gold gallium germanide (AuGaGe) [No. 186] | r2SCAN meta-GGA | computed energy gap: 0.00 eV
BaAuAl2 [Cmcm] | r2SCAN meta-GGA | computed energy gap: 0.00 eV